Simulation summary

TASK run on a C vacancy near the interface of nitrided SiO2 on the polar faces of 4H-SiC, 3.8 Å into the 4H-SiC from interface 1, the Si face, (0001), of 4H-SiC against nitrided SiO2 (remark: one site in one model; a metastable level in HSE06; the same calculation in HSE06 missed its lab check) finished: 0/-1 trap level above the valence band edge of 4H-SiC = 2.35 eV, -1/-2 trap level above the valence band edge of 4H-SiC = 2.02 eV